Computed values

As center in Al8Ga28N36; HSE06 configuration-coordinate curves (equal parabolas), with PBE+U band edges corrected to HSE06; energy barrier for hole capture: 0.0969 eV
C–Si in Al18Ga18N36; HSE06 configuration-coordinate curves (equal parabolas), with PBE+U band edges corrected to HSE06; energy barrier for hole capture: 0.00954 eV
Ca center in AlN; HSE06 configuration-coordinate curves (equal parabolas), with PBE+U band edges corrected to HSE06; energy barrier for hole capture: 0.271 eV
Hg center in Al2Ga34N36; VASP (PBE+U); energy barrier for hole capture: 0.474 eV; DLTS T_max: 530 K; optical emission energy Eem: 2.14 eV